Computed values

polar o-ZrO2 co-doped on the cation sublattice with Mg (6.25%) and W (6.25%), 0 GPa, Zr28Mg2W2O64 quasirandom supercell, single configuration, single domain, 1-axis on the long axis, 3-axis on the polarization vector as defined from cubic fluorite by r2SCAN+rVV10 (remark: not checked against measurements) -> piezoelectric constant d33 -2.8 pm/V, piezoelectric constant d31 -5.2 pm/V, piezoelectric constant d32 -2.7 pm/V, piezoelectric constant d15 -4.2 pm/V, piezoelectric constant d24 9.0 pm/V, piezoelectric constant d33,f of a clamped film (along c) -5.00 pm/V
polar orthorhombic (Pca21) HfO2 with Al on 12.5% of the cation sites and Mo on 6.25% of the cation sites, stress-free, one quasi-random Hf26Al4Mo2O64 cell, single domain, axis 1 the long one and 3 along the polarization as counted from fluorite by r²SCAN (remark: not checked against measurements; uncertain, as one strain is very soft) -> piezoelectric constant d33 -4.1 pm/V, piezoelectric constant d31 -24.4 pm/V, piezoelectric constant d32 1.1 pm/V, piezoelectric constant d15 -25.8 pm/V, piezoelectric constant d24 3.5 pm/V
wurtzite ZnS with Cd on 16.7% of the cation sites, stress-free, one quasi-random Zn40Cd8S48 cell, single domain by r²SCAN (remark: not checked against measurements) -> piezoelectric constant d33 2.8 pm/V, piezoelectric constant d31 -1.7 pm/V, piezoelectric constant d15 -4.8 pm/V, piezoelectric constant d33,f of a clamped film (along c) 1.64 pm/V
wurtzite Zn0.67Mg0.33O doped with 16.7% Sr on the cation sites, zero stress, one Zn24Mg16Sr8O48 special quasirandom structure (SQS), single-domain by r2SCAN+rVV10 (remark: this method missed its lab check) -> piezoelectric constant d33 20.2 pm/V, piezoelectric constant d31 -9.7 pm/V, piezoelectric constant d15 -17.0 pm/V, piezoelectric constant d33,f of a clamped film (along c) 9.02 pm/V